Ru2Si (Pnma), 0.2 at.% Si-rich / r²SCAN + dilute-defect thermodynamics (remark: this method missed its lab check on diffusion in compounds) / Q_eff (E_f + E_m) for diffusion via Ru vacancies, ∥ a, 300 °C 2.88 eV / Q_eff (E_f + E_m) for diffusion via Si vacancies, ∥ a, 300 °C 5.82 eV